Mg₂HfZrRh₄ (P4/mmm) by r2SCAN meta-GGA => avg. Bader vol. (Mg) 5.2 Å^3, avg. Bader vol. (Hf) 13.0 Å^3, avg. Bader vol. (Zr) 12.9 Å^3, avg. Bader vol. (Rh) 22.9 Å^3
Mo₃Zn₂N (P4₁32) by r2SCAN meta-GGA => avg. Bader vol. (Mo) 14.5 Å^3, avg. Bader vol. (Zn) 12.8 Å^3, avg. Bader vol. (N) 8.7 Å^3
TiMnCu₄Al₂ (P4/mmm) by r2SCAN meta-GGA => avg. Bader vol. (Ti) 10.0 Å^3, avg. Bader vol. (Mn) 11.8 Å^3, avg. Bader vol. (Cu) 16.5 Å^3, avg. Bader vol. (Al) 8.9 Å^3
CaAuIn₄ (Pmma) by r2SCAN meta-GGA => avg. Bader vol. (Ca) 15.6 Å^3, avg. Bader vol. (Au) 28.1 Å^3, avg. Bader vol. (In) 26.8 Å^3